Computed values

## Sr3Bi2 (P-3m1)
SevenNet-0 (machine-learned potential) results
formation enthalpy: -0.90 eV/atom

## FeI₄K (P4̄)
TASK results
max. atomic spin moment ms: 3.844 μB

## N₅Nb₄ (I4/m), +1.5% [100] uniaxial strain
r2SCAN+SOC results
electronic density of states near the Fermi level (within about 0.2 eV): 0.214 states/eV per atom

## CuTeY₂ (R3m)
HSE12 results
computed band gap Eg: 0.00 eV

## InSe (Pnnm)
r2SCAN meta-GGA results
mean atomic volume: 27.7 Å³/atom

## Al₂GaN₃ (I4/mmm), -2.4% (001) biaxial strain, out-of-plane dimension fixed
PET-OMat-S (machine-learned potential) results
elastic strain energy: 20.29 meV atom⁻¹
avg. in-plane stress (+ = tension): -16.07 GPa

## Al₂Se₄Te (I4/m), -1% [110] uniaxial strain
SOGGA results
remark: without LO-TO splitting
highest phonon wavenumber at q = 0 (without LO–TO splitting): 402 cm⁻¹

## hexagonal tricobalt nitride
MS1 results
electronic density of states near the Fermi level (within about 0.2 eV): 0.581 states/eV per atom
spin polarization near EF: -15.11 %
max. atomic spin moment ms: 1.133 μB

## F₈MgNbO₂V (Cm)
PET-OMat-S+D3(BJ) (machine-learned potential) results
mean atomic volume: 15.3 Å³/atom

## MgHg2ZnTe4 (R3m)
PET-OMAD-S (machine-learned potential) results
mean atomic volume: 32.6 Å³/atom

## ordered MgZn₀.₂₅Cd₀.₇₅In (P4̄3m)
DFT (PBEsol) results
electronic density of states near the Fermi level (within about 0.4 eV): 0.362 states/eV per atom
highest Γ-point phonon frequency of the simulation cell: 205.5 cm⁻¹
enthalpy of mixing ΔH_mix from the F4̄3m end members MgZnIn and MgCdIn: -1.144 meV atom⁻¹

## Cl₄CsMgRb (I4mm)
r2SCAN+D3(BJ) results
computed band gap Eg: 5.63 eV

## AsHfNb (P4/nmm)
r2SCAN meta-GGA results
product of resistivity and electron mean free path along the c direction: 19.14 10⁻¹⁶ Ω m²

## Ni₂Pt (Cmcm)
DFT (PBEsol) results
lowest q = 0 optical phonon frequency ν_opt (minus sign if imaginary): 110.8 cm⁻¹

## CN₅V₆ (P3̄m1)
mBEEF results
electronic density of states near the Fermi level (within about 0.4 eV): 0.786 states/eV per atom

## BaTiP2S8 (P-3), +4.5% biaxial strain in the (0001) plane
PET-OMat-S+D3(BJ) (machine-learned potential) results
mean atomic volume: 22.4 Å³/atom

## ordered Ba₀.₅Sr₀.₅Ga₂O₄ (P3̄1m)
r2SCAN+D4 results
formation enthalpy: -2.48 eV/atom

## ZrNH (F-43m)
AFQMC results
mean atomic volume: 10.3 Å³/atom

## Ag₂Al (C2/m)
EAM (force field) results
remark: without LO-TO splitting
highest phonon wavenumber at q = 0 (without LO–TO splitting): 243 cm⁻¹

## CaHO₂V (P4/mmm)
HSE06 hybrid DFT results
remark: not the ground state; doubtful
bulk modulus B0: 159 GPa

## Pt₂Si (diplatinum silicide) (I4/mmm), (100)-plane biaxial strain: -2.4%
DFT (PBEsol) results
remark: without LO-TO splitting
highest phonon wavenumber at q = 0 (without LO–TO splitting): 369 cm⁻¹

## ordered Ga₀.₅Al₀.₅BN₂ (R3m), at p = 3 GPa
r2SCAN meta-GGA results
computed band gap Eg: 3.22 eV

## ordered LaBr₂I₀.₅Cl₀.₅ (Amm2)
r2SCAN meta-GGA results
computed band gap Eg: 2.87 eV

## In₃Rh₂Sc₃ (P6̄2m)
r2SCAN meta-GGA results
formation enthalpy: -0.77 eV/atom

## CdNiRhSc (F4̄3m)
r2SCAN meta-GGA results
a: 6.304 Å
density: 8.456 g/cm^3
avg. NN distance rNN: 2.730 Å

## LaLiSe₂ (R3̄m)
HSE06 hybrid DFT results
computed Eg (direct): 3.271 eV

## InHgBi2As2 (Pm), on the lattice of CdHgBi2As2
DFT (PBEsol) results
remark: without LO-TO splitting
highest phonon wavenumber at q = 0 (without LO–TO splitting): 154 cm⁻¹

## alpha-NaFeO2-type HfN₂Sr
GLLB-SC results
computed Eg (direct): 2.297 eV

## GeSSc (P4/nmm)
DFT (PBEsol) results
mean atomic volume: 17.6 Å³/atom

## Ba₂MgSe₃ (Immm)
r2SCAN meta-GGA results
formation enthalpy: -1.93 eV/atom

## AlIn₂PdPt₂Ti₃ (Amm2)
mBEEF results
computed band gap Eg: 0.00 eV

## BiCdFSr (P4/nmm), +1% [110] uniaxial strain
PET-OMat-S (machine-learned potential) results
remark: without LO-TO splitting
highest phonon wavenumber at q = 0 (without LO–TO splitting): 213 cm⁻¹